## initially bare m-ZrO2(-111) after adsorption of 3.0 HF/nm², 1.33 nm² cell
r²SCAN+rVV10 results
remark: a rebuilt layer, which a real surface needn't reach
mean Bader charge (added H bonded to 1 O): 0.62 e
mean H-O bond length (added H bonded to 1 O): 0.971 Å